Simulation summary

Tl3ClBr2 (Immm) by DFT-PBEsol -> formation energy from the elements -0.91 eV atom⁻¹
cubic CuAl7 (Fm-3m) by rev-vdW-DF2 -> electronic density of states near the Fermi level (within about 0.2 eV) 0.293 states/eV per atom